amorphous InGaZnO4 of low density (5.24 g/cm³), O atom (bonded to 1 In, 1 Ga and 1 Zn; 3.72 Å from the defect) at an O vacancy (charge 0; the missing O was bonded to 1 Ga and 2 Zn; nearest metals Ga at 1.6 Å, Zn at 1.7 Å, Zn at 2.1 Å, Zn at 2.9 Å and Ga at 3.0 Å) by r²SCAN (remark: not checked against measurements; a learned potential made the glass; includes a lasting rearrangement of the glass; with the core hole its sign may differ) -> initial-state ΔBE(O 1s) vs. the O mean in the defect-free film 0.21 eV, initial-state ΔBE(O 1s) vs. the same atom without the defect 0.30 eV